clean (110) surface of molybdenum, surface Mo atom (bonded to 10 Mo, and to C of the adsorbate; level with the adsorbate-free surface's top heavy atom) beside the adsorbed product of the step Me* → CH2* + H* (earlier: Me is adsorbed alone), adsorption density 0.89 nm⁻² / r²SCAN ΔSCF on r²SCAN+rVV10 geometries (remark: the product may have lower forms) / core-level Mo 3d5/2 binding energy (from the Fermi level, calibrated to one measured line) 227.82 eV / core-level Mo 3d5/2 binding-energy shift (relative to the substrate's own line) -0.07 eV / initial-state part of the Mo 3d5/2 shift (relative to the substrate's own line) 0.03 eV / final-state (screening) part of the Mo 3d5/2 shift (relative to the substrate's own line) -0.10 eV